| formula | symmetry | theory | bulk modulus [GPa] |
|---|---|---|---|
| InB3AsPSb2 | P1 | DFT-PBEsol | 97 |
| hexagonal chromium diphosphide | P6_3/mmc | SOGGA11 | 138 |
| trigonal Hg3Se2Te | P3m1 | PET-OMat-S (machine-learned potential) | 37 |
| HfAuCuZn | F-43m | DFT-PBEsol | 152 |